First-principles data

With r²SCAN, we obtain for GaZnEu2 in Fm-3m, no. 225 a net magnetic moment μ of 0.0 μB/atom.